Computed values

HSE06-D3(BJ)//r²SCAN+rVV10 run on otherwise clean Ge(001)-2×1 with in-plane strain ε∥ = −3.0%, reaction SiH2Cl* → SiHCl* + H* (decomposition of an adsorbed fragment; the group's H moves to a surface Ge atom that is two bonds from its site, and its Si atom bonds to a surface Ge atom that is two bonds from its site) at the two atoms of one dimer (Ge-SiH2Cl and Ge-Cl), surface cell area 2.41 nm² (remark: not checked against measurements; a state with two lone dangling bonds may have a lower, spin-polarized form) finished: reaction energy (negative = exothermic) = 0.20 eV
r²SCAN run on silicon [#227], Sb substituting for Si at the vacancy-type Frank partial dislocation, Burgers vector 1/3⟨111⟩, line along ⟨110⟩, fault plane (111), core structure: 5/7 ring, with every atom fourfold, one defect per 15.4 Å of line finished: Sb nearest-neighbour distance at the dislocation core (q = +1) = 2.60 angstrom, Loewdin partial charge of the antimony atom at the dislocation core, for overall defect charge +1 = 0.28 e, separation between the most favourable binding site and the centre of the dislocation core in charge state +1 = 3.7 angstrom, ΔV/V (Voronoi) of its most favorable site in the clean core (q = +1) = 9.8 %
DD-PBE0 on HSE06 geometries run on cubic yttria, hafnium substitutional on yttrium, charge 0, spin 1/2, on the Y site with 6 O at a mean 2.28 Å, about C1 symmetry, nucleus: Y with 6 O at 2.23 to 2.43 Å, with the most spin finished: N↑ − N↓ in the atom's Voronoi cell = 0.168 electrons
r²SCAN run on InAl3As4 [P-43m], Bi on Al's site, an ordered alloy finished: Bader charge on Bi for defect charge state q = +2 = 0.63 e, Bader charge on Bi for defect charge state q = +1 = 0.68 e, Bader charge on Bi for defect charge state q = 0 = 0.73 e
GGA-PBEsol run on aluminum antimonide [#216], pure shear stress on the (111) plane in the [-1-12] direction (remark: the same calculation in r2SCAN missed its lab check) finished: ideal shear strength (first maximum of the true stress) = 6.29 GPa
G0W0@ωB97X-D3(BJ)//ωB97X-D3(BJ) run on gaseous P(NMe2)2, name: bis(dimethylamido)phosphorus (remark: not checked against measurements) finished: binding energy of occupied level 19, counted from the highest, with levels of like energy grouped = 23.0 eV, binding energy of occupied level 20, counted from the highest, with levels of like energy grouped = 27.7 eV, binding energy of occupied level 21, counted from the highest, with levels of like energy grouped = 28.4 eV
optB88-vdW//rev-vdW-DF2 run on SiH3CH3(ads) → SiH2CH3(ads) + H(ads) on WSi2(112) (tetragonal, Si termination, Cl precoverage 8.0 nm⁻²), 1.24 nm² surface supercell (remark: the same calculation in rev-vdW-DF2 missed its lab check on clean surfaces' barriers; the layer has a lower arrangement that the search missed; the surface itself rearranges; counts from the reactant's rearranged layer; the top may be too high, as its layer is in a higher form than the reactant's; may include a further rebuilding of the surface) finished: TS energy vs. gas-phase reactant = 1.53 eV
r²SCAN-D4/SMD//B3LYP-D4 run on the aqueous cleavage of the Si-N bond of Si(NH2)2(OH)-NHSiH3 (a cluster model of silicon nitride) by water, 4 further explicit waters, in pure water, associative path (remark: this method missed its lab check; in ωB97M-V/SMD it lies below a neighboring minimum, so is no barrier from that side) finished: Gibbs free energy of the fourth transition state (H transfer) relative to the separated reactants at 25 °C = 9.0 kJ mol⁻¹
HSE06 on r²SCAN geometries run on a-InGaO (In:Ga = 1:2), O atom (bonded to 2 In and 1 Ga; 3.84 Å from the defect) at interstitial H (charge -1; as a hydroxyl; nearest metals Ga at 2.5 Å, In at 2.7 Å, Ga at 3.1 Å, In at 3.2 Å and Ga at 3.2 Å) (remark: such values missed their lab check; a learned potential made the glass; the structure isn't a minimum in HSE06; metals trap two of the electrons, and in HSE06 such forms are almost never as stable as charge +1; includes a lasting rearrangement of the glass) finished: NQCC C_Q for ¹⁷O = 5.82 MHz
LAK on r²SCAN geometries run on amorphous phase of In-Ga-Zn-O with 3:1:1 cation stoichiometry, O atom (bonded to 4 In at 2.18 to 2.26 Å), defect-free, melt-quenched sample 7 (remark: such values missed their lab check; a learned potential made the glass; the sign means little, as η is near 1) finished: NQCC C_Q for ¹⁷O = 1.96 MHz
r²SCAN+rVV10 run on TaCl5 on aminated monoclinic-phase HfO2(001), 3.8 μ₂-NH2 and 3.8 μ₂-OH per nm², adsorbed without dissociation, 0.95/nm² (remark: partly dissociated, with a bond stretched by over 18%; the surface is metastable, as it has a lower form) finished: net charge of the adsorbed species by Bader partitioning = -0.28 e, VL shift upon adsorption = 1.57 eV
r²SCAN run on Ga replacing Hf near the interface of an amorphous HfO2 layer on amorphous InGa3Zn2O8, z = 6.1 Å into a-HfO2 (z = 0 at interface 1), bonding neighbors: 7 O (remark: one site in one model; a metastable level in HSE06; the glass itself may hold the carrier; the same calculation in HSE06 missed its lab check) finished: 0/-1 trap level above the valence band edge of amorphous InGa3Zn2O8 = 0.56 eV